compound	system	functional	remark	NQCC C_Q for ¹⁷O [MHz]
amorphous indium gallium oxide with an atomic In:Ga ratio of 1:5	O atom (bonded to 1 In and 2 Ga; 3.47 Å from the defect) at interstitial H (charge -1; as H on metal; nearest metals Ga at 1.7 Å, Ga at 1.8 Å, Ga at 2.3 Å, Ga at 2.8 Å and In at 3.3 Å)	LAK on r2SCAN geometries	such values missed their lab check; a learned potential made the glass; usually not the lowest form at this charge; the sign means little, as η is near 1	-4.23
amorphous Ga-Zn oxide (Ga:Zn = 1:2)	O atom (bonded to 1 Ga and 3 Zn at 1.84 to 2.45 Å), defect-free, quenched sample 2	r2SCAN with semicore states	such values missed their lab check; a learned potential made the glass	-3.94